Computed values

TASK run on SnAgLi₂ (space group F4̄3m) (remark: not checked against measurements) finished: ρ₀λ product (constant mean free path approximation) = 12.2 ×10⁻¹⁶ Ω m²
PBEsol run on Pt9Cu3B5 (space group P-62m), r2SCAN structure finished: (ρ₀λ)_a, constant mean free path = 61.1 ×10⁻¹⁶ Ω m², c-axis ρ₀λ figure of merit in the constant-mean-free-path approximation = 11.6 ×10⁻¹⁶ Ω m², resistivity-mean free path product ρλ in the constant-λ approximation (from the orientationally averaged conductivity) = 25.2 ×10⁻¹⁶ Ω m²
HSE06 run on D022 vanadium trialuminide, crystal structure from r2SCAN (remark: its Fermi surface is small, so slight doping could change this greatly) finished: (ρ₀λ)_a, constant mean free path = 199 ×10⁻¹⁶ Ω m², c-axis ρ₀λ figure of merit in the constant-mean-free-path approximation = 111 ×10⁻¹⁶ Ω m², resistivity-mean free path product ρλ in the constant-λ approximation (from the orientationally averaged conductivity) = 158 ×10⁻¹⁶ Ω m²
HSE06 run on ZnNi₂Ge (space group Fm3̄m), crystal structure from r2SCAN finished: ρ₀λ product (constant mean free path approximation) = 7.18 ×10⁻¹⁶ Ω m²
LAK run on Ni₂CaAs₂ (space group I4/mmm), crystal structure from r2SCAN finished: (ρ₀λ)_a, constant mean free path = 14.4 ×10⁻¹⁶ Ω m², c-axis ρ₀λ figure of merit in the constant-mean-free-path approximation = 9.53 ×10⁻¹⁶ Ω m², resistivity-mean free path product ρλ in the constant-λ approximation (from the orientationally averaged conductivity) = 12.3 ×10⁻¹⁶ Ω m²
HSE06 run on LiPt7 (space group Fm-3m) (remark: not checked against measurements; this method has a lower state, which isn't used) finished: ρ₀λ product (constant mean free path approximation) = 6.05 ×10⁻¹⁶ Ω m²
HSE06 run on Pt₅Ba (space group P6/mmm), crystal structure from r2SCAN finished: (ρ₀λ)_a, constant mean free path = 17.6 ×10⁻¹⁶ Ω m², c-axis ρ₀λ figure of merit in the constant-mean-free-path approximation = 9.97 ×10⁻¹⁶ Ω m², resistivity-mean free path product ρλ in the constant-λ approximation (from the orientationally averaged conductivity) = 14.0 ×10⁻¹⁶ Ω m²
HSE06 run on Zr2CuSi4 (space group Cmcm), r2SCAN structure, axes c < a < b finished: (ρ₀λ)_a, constant mean free path = 16.9 ×10⁻¹⁶ Ω m², resistivity–mean free path product for transport along b, constant-λ approximation = 51.7 ×10⁻¹⁶ Ω m², c-axis ρ₀λ figure of merit in the constant-mean-free-path approximation = 20.8 ×10⁻¹⁶ Ω m², resistivity-mean free path product ρλ in the constant-λ approximation (from the orientationally averaged conductivity) = 23.7 ×10⁻¹⁶ Ω m²
r²SCAN run on LuCoC2 (space group Amm2), r2SCAN structure, axes a < b < c finished: (ρ₀λ)_a, constant mean free path = 13.5 ×10⁻¹⁶ Ω m², resistivity–mean free path product for transport along b, constant-λ approximation = 32.1 ×10⁻¹⁶ Ω m², c-axis ρ₀λ figure of merit in the constant-mean-free-path approximation = 26.9 ×10⁻¹⁶ Ω m², resistivity-mean free path product ρλ in the constant-λ approximation (from the orientationally averaged conductivity) = 21.1 ×10⁻¹⁶ Ω m²
PBEsol run on Mg₂BaSi₂ (space group I4/mmm), crystal structure from r2SCAN finished: (ρ₀λ)_a, constant mean free path = 42.1 ×10⁻¹⁶ Ω m², c-axis ρ₀λ figure of merit in the constant-mean-free-path approximation = 42.3 ×10⁻¹⁶ Ω m², resistivity-mean free path product ρλ in the constant-λ approximation (from the orientationally averaged conductivity) = 42.2 ×10⁻¹⁶ Ω m²
LAK run on dihafnium sulfide (Hf₂S) (space group P6₃/mmc), crystal structure from r2SCAN finished: (ρ₀λ)_a, constant mean free path = 24.3 ×10⁻¹⁶ Ω m², c-axis ρ₀λ figure of merit in the constant-mean-free-path approximation = 27.2 ×10⁻¹⁶ Ω m², resistivity-mean free path product ρλ in the constant-λ approximation (from the orientationally averaged conductivity) = 25.2 ×10⁻¹⁶ Ω m²
r2SCAN with spin–orbit coupling run on AuYGe (space group P6₃mc), crystal structure from r2SCAN finished: (ρ₀λ)_a, constant mean free path = 116 ×10⁻¹⁶ Ω m², c-axis ρ₀λ figure of merit in the constant-mean-free-path approximation = 262 ×10⁻¹⁶ Ω m², resistivity-mean free path product ρλ in the constant-λ approximation (from the orientationally averaged conductivity) = 142 ×10⁻¹⁶ Ω m²
r2SCAN with spin–orbit coupling run on Rh3Te8 (space group R-3), r2SCAN structure (remark: without dispersion, so weakly bound layers or chains may lie too far apart) finished: (ρ₀λ)_a, constant mean free path = 29.7 ×10⁻¹⁶ Ω m², c-axis ρ₀λ figure of merit in the constant-mean-free-path approximation = 103 ×10⁻¹⁶ Ω m², resistivity-mean free path product ρλ in the constant-λ approximation (from the orientationally averaged conductivity) = 39.0 ×10⁻¹⁶ Ω m²
PBEsol run on TiAl3-type Ga₃Hf, crystal structure from r2SCAN finished: (ρ₀λ)_a, constant mean free path = 14.4 ×10⁻¹⁶ Ω m², c-axis ρ₀λ figure of merit in the constant-mean-free-path approximation = 16.3 ×10⁻¹⁶ Ω m², resistivity-mean free path product ρλ in the constant-λ approximation (from the orientationally averaged conductivity) = 15.0 ×10⁻¹⁶ Ω m²
HSE06 run on Ti2GaC MAX phase (space group P63/mmc), r2SCAN structure finished: (ρ₀λ)_a, constant mean free path = 12.6 ×10⁻¹⁶ Ω m², c-axis ρ₀λ figure of merit in the constant-mean-free-path approximation = 48.3 ×10⁻¹⁶ Ω m², resistivity-mean free path product ρλ in the constant-λ approximation (from the orientationally averaged conductivity) = 16.7 ×10⁻¹⁶ Ω m²
r2SCAN with spin–orbit coupling run on TaNiP2 (space group Pnma), r2SCAN structure, axes b < a < c finished: (ρ₀λ)_a, constant mean free path = 21.7 ×10⁻¹⁶ Ω m², resistivity–mean free path product for transport along b, constant-λ approximation = 25.0 ×10⁻¹⁶ Ω m², c-axis ρ₀λ figure of merit in the constant-mean-free-path approximation = 38.3 ×10⁻¹⁶ Ω m², resistivity-mean free path product ρλ in the constant-λ approximation (from the orientationally averaged conductivity) = 26.7 ×10⁻¹⁶ Ω m²
LAK run on rock-salt lanthanum bismuthide, crystal structure from r2SCAN (remark: without dispersion, so weakly bound layers or chains may lie too far apart; its Fermi surface is small, so slight doping could change this greatly) finished: ρ₀λ product (constant mean free path approximation) = 156 ×10⁻¹⁶ Ω m²
TASK run on CuS2 (space group Pnnm) (remark: not checked against measurements) finished: (ρ₀λ)_a, constant mean free path = 9.52 ×10⁻¹⁶ Ω m², resistivity–mean free path product for transport along b, constant-λ approximation = 15.1 ×10⁻¹⁶ Ω m², c-axis ρ₀λ figure of merit in the constant-mean-free-path approximation = 13.6 ×10⁻¹⁶ Ω m², (ρ₀λ)_avg, average over transport directions, constant mean free path = 12.2 ×10⁻¹⁶ Ω m²
RPBE run on InCu₄Ca (space group F4̄3m) (remark: not checked against measurements) finished: ρ₀λ product (constant mean free path approximation) = 12.0 ×10⁻¹⁶ Ω m²
LAK run on LaRuSi (space group P4/nmm), r2SCAN structure finished: (ρ₀λ)_a, constant mean free path = 17.6 ×10⁻¹⁶ Ω m², c-axis ρ₀λ figure of merit in the constant-mean-free-path approximation = 12.6 ×10⁻¹⁶ Ω m², resistivity-mean free path product ρλ in the constant-λ approximation (from the orientationally averaged conductivity) = 15.5 ×10⁻¹⁶ Ω m²
r²SCAN run on Pt₃La₇ (space group P6₃mc), crystal structure from r2SCAN finished: (ρ₀λ)_a, constant mean free path = 39.2 ×10⁻¹⁶ Ω m², c-axis ρ₀λ figure of merit in the constant-mean-free-path approximation = 26.5 ×10⁻¹⁶ Ω m², resistivity-mean free path product ρλ in the constant-λ approximation (from the orientationally averaged conductivity) = 33.8 ×10⁻¹⁶ Ω m²
r2SCAN with spin–orbit coupling run on CoMo₃B₃ (space group Cmcm), r2SCAN-relaxed structure, a < b < c finished: (ρ₀λ)_a, constant mean free path = 15.1 ×10⁻¹⁶ Ω m², resistivity–mean free path product for transport along b, constant-λ approximation = 22.5 ×10⁻¹⁶ Ω m², c-axis ρ₀λ figure of merit in the constant-mean-free-path approximation = 14.2 ×10⁻¹⁶ Ω m², resistivity-mean free path product ρλ in the constant-λ approximation (from the orientationally averaged conductivity) = 16.5 ×10⁻¹⁶ Ω m²
LAK run on rhodium monoarsenide (RhAs) (space group Pnma), at the r2SCAN equilibrium geometry, lattice constants ordered b < a < c finished: (ρ₀λ)_a, constant mean free path = 29.3 ×10⁻¹⁶ Ω m², resistivity–mean free path product for transport along b, constant-λ approximation = 20.0 ×10⁻¹⁶ Ω m², c-axis ρ₀λ figure of merit in the constant-mean-free-path approximation = 16.0 ×10⁻¹⁶ Ω m², resistivity-mean free path product ρλ in the constant-λ approximation (from the orientationally averaged conductivity) = 20.5 ×10⁻¹⁶ Ω m²
LAK run on TaHgS₂ (space group R3̄m), crystal structure from r2SCAN (remark: without dispersion, so weakly bound layers or chains may lie too far apart; the lattice has imaginary phonons at 295 K in one or more functionals) finished: (ρ₀λ)_a, constant mean free path = 14.3 ×10⁻¹⁶ Ω m², c-axis ρ₀λ figure of merit in the constant-mean-free-path approximation = 152 ×10⁻¹⁶ Ω m², resistivity-mean free path product ρλ in the constant-λ approximation (from the orientationally averaged conductivity) = 20.4 ×10⁻¹⁶ Ω m²